{"compound": "TiTa₅", "space_group": "P2₁/m, #11", "method": "PET-MAD-S 1.6 (machine-learned potential)", "E_f [eV atom⁻¹]": 0.0}